trigonal K6 O1 Se2 [P3̄m1, no. 164]
functional: DFT-PBEsol
median energy of optical excitations: 5.377 eV
harmonic average of the effective mass of holes over crystal directions: 1.221 m₀

trigonal Pb2 Sr1 Te3 [P3̄m1, no. 164]
functional: rVV10+SOC
Debye temperature from elastic constants: 176.4 K

trigonal Hf1 Mo1 S3 Te1 [P3m1, no. 156]
functional: DFT-r2SCAN
N(E) within ~0.2 eV of EF: 0.387 states/eV per atom

monoclinic ordered BeHg₀.₅Zn₀.₅Te₀.₅Se₁.₅ [Cm, no. 8], +1.6% biaxial strain in the (001) plane
functional: DFT-PBEsol
harmonic average of the effective mass of holes over crystal directions: 0.241 m₀
E(ε) − E(0): 3.702 meV atom⁻¹
mean biaxial stress (tension positive): 1.666 GPa